{"compound": "CdMnO3", "space_group": "I4/mcm", "method": "optPBE-vdW", "remark": "not the ground state", "density of states within about 0.2 eV of the Fermi energy [states/eV per atom]": 0.086, "degree of spin polarisation around EF [%]": 87.96, "maximum local spin moment [μB]": 2.685}
{"compound": "Sc2MgN", "space_group": "#194", "system": "-3% biaxial strain parallel to (0001)", "method": "MS1", "density of states within about 0.2 eV of the Fermi energy [states/eV per atom]": 0.890}
{"compound": "IrFeV4Ta2", "space_group": "#6", "method": "optPBE-vdW", "density of states within about 0.2 eV of the Fermi energy [states/eV per atom]": 0.719}
{"compound": "Cd2SnSTe2", "space_group": "#44", "system": "lattice fixed to that of SnGe2STe2", "method": "vdW-DF2", "density of states within about 0.2 eV of the Fermi energy [states/eV per atom]": 0.242}